Computed values

4H-SiC (P63mc), vanadium (V, which isn't a vacancy) on Si's site, 4H polytype, charge 0, spin 1/2, on the quasi-cubic site of Si, about Cs symmetry, nucleus: Si with 4 C at 1.87 to 1.89 Å, 3.09 Å from the atom with the most spin, mean of 2 alike, the higher in isotropic coupling's size of 2 such | HSE06 | ∫(ρ↑ − ρ↓) dV over the atom's Voronoi cell 0.007 electrons | local s-channel spin population (PAW-sphere projection) 0.003 electrons | site-projected net spin of p character (PAW sphere) 0.004 electrons
monoclinic hafnium(IV) oxide (P2₁/c), W_Hf–La_Hf complex, charge -2, spin 3/2, about C1 symmetry, nucleus: Hf with 7 O at 2.03 to 2.27 Å, 3.35 Å from the atom with the most spin | DD-PBE0 on HSE06 geometries | ∫(ρ↑ − ρ↓) dV over the atom's Voronoi cell 0.011 electrons
zinc-blende gallium monoarsenide (F-43m), Te_As–O_As complex, charge +1, spin 1/2, about C1 symmetry, nucleus: Ga with 1 O at 1.97 Å, 2 As at 2.44 to 2.48 Å and 1 Te at 2.74 Å, 3.84 Å from the atom with the most spin | DD-PBE0 on HSE06 geometries (remark: this charge is never the stable one) | ∫(ρ↑ − ρ↓) dV over the atom's Voronoi cell 0.037 electrons
diamond-cubic Ge (Fd-3m), Cu on Ge's site, at the measured lattice, charge -1, spin 1, about C3v symmetry, nucleus: Cu with 4 Ge at 2.31 to 2.35 Å, part of the defect and with the most spin | HSE06 (remark: the ground state is unsure; probably depends on the cell's size; sensitive to the k-mesh) | ∫(ρ↑ − ρ↓) dV over the atom's Voronoi cell 0.287 electrons | local s-channel spin population (PAW-sphere projection) -0.002 electrons | site-projected net spin of p character (PAW sphere) 0.048 electrons | d-orbital spin population in the atom's PAW sphere 0.107 electrons
zinc-blende Si₀.₅Ge₀.₅, point defect Fe_Si, an ordered alloy, charge -2, spin 2, about Td symmetry, nucleus: Si with 4 Ge at 2.39 to 2.41 Å, 7.87 Å from the atom with the most spin, mean of 12 alike | HSE06 | ∫(ρ↑ − ρ↓) dV over the atom's Voronoi cell 0.001 electrons | site-projected net spin of p character (PAW sphere) 0.002 electrons
ordered Hf₀.₅Zr₀.₅O₂ (Pc), Ta_Hf–La_Zr complex, polar orthorhombic phase, Hf and Zr in alternate (001) planes, charge +1, spin 1/2, about C1 symmetry, nucleus: La with 8 O at 2.29 to 2.88 Å, part of the defect, 2.32 Å from the atom with the most spin | HSE06 (remark: a lower, rearranged state exists) | ∫(ρ↑ − ρ↓) dV over the atom's Voronoi cell 0.031 electrons | local s-channel spin population (PAW-sphere projection) 0.004 electrons | site-projected net spin of p character (PAW sphere) 0.018 electrons | d-orbital spin population in the atom's PAW sphere 0.008 electrons | f-projected spin magnetization within the atom's PAW sphere 0.004 electrons
β-trisilicon tetranitride (P6₃/m), Ti_Si–Si_N complex, charge +3, spin 1, on the N site with 3 Si at a mean 1.74 Å, about Cs symmetry, nucleus: Si with 4 N at 1.72 to 1.78 Å, 3.99 Å from the atom with the most spin, mean of 2 alike | DD-PBE0 on HSE06 geometries | ∫(ρ↑ − ρ↓) dV over the atom's Voronoi cell 0.004 electrons
cubic yttrium sesquioxide, N_O–Ca_Y complex, charge +2, spin 1, on the Y site with 6 O at a mean 2.28 Å, about C1 symmetry, nucleus: Y with 6 O at 2.16 to 2.63 Å, 3.4 Å from the atom with the most spin | DD-PBE0 on HSE06 geometries | ∫(ρ↑ − ρ↓) dV over the atom's Voronoi cell 0.006 electrons
baddeleyite (zirconium(IV) oxide), point defect Os_Zr, charge -3, spin 1/2, about C1 symmetry, nucleus: Zr with 7 O at 2.06 to 2.22 Å, 3.55 Å from the atom with the most spin | DD-PBE0 on HSE06 geometries (remark: this charge is never the stable one) | ∫(ρ↑ − ρ↓) dV over the atom's Voronoi cell 0.003 electrons
rutile TiO2 (P42/mnm), Cr on Ti's site, charge +1, spin 1/2, about C1 symmetry, nucleus: Ti with 6 O at 1.90 to 2.01 Å, 2.94 Å from the atom with the most spin | PBEsol on HSE06 geometries | ∫(ρ↑ − ρ↓) dV over the atom's Voronoi cell 0.009 electrons
diamond cubic Si (Fd-3m), Sn on Si's site next to interstitial Cr, charge +1, spin 5/2, about C2v symmetry, nucleus: Si with 4 Si at 2.33 to 2.35 Å, 4.8 Å from the atom with the most spin, mean of 2 alike | HSE06 | ∫(ρ↑ − ρ↓) dV over the atom's Voronoi cell 0.007 electrons | local s-channel spin population (PAW-sphere projection) 0.002 electrons | site-projected net spin of p character (PAW sphere) -0.002 electrons | d-orbital spin population in the atom's PAW sphere 0.002 electrons
hexagonal lanthanum sesquioxide (P-3m1), V_O–Al_La complex, charge -1, spin 1/2, on the O site with 4 La at a mean 2.39 Å, about Cs symmetry, nucleus: La with 7 O at 2.33 to 2.73 Å, 3.85 Å from the atom with the most spin, mean of 2 alike | DD-PBE0 on HSE06 geometries | ∫(ρ↑ − ρ↓) dV over the atom's Voronoi cell 0.005 electrons
cubic gallium monophosphide, Te_P–Si_Ga complex, charge +1, spin 1/2, about C3v symmetry, nucleus: Ga with 4 P at 2.35 to 2.39 Å, 3.93 Å from the atom with the most spin, mean of 6 alike | DD-PBE0 on HSE06 geometries (remark: this charge is never the stable one) | ∫(ρ↑ − ρ↓) dV over the atom's Voronoi cell 0.018 electrons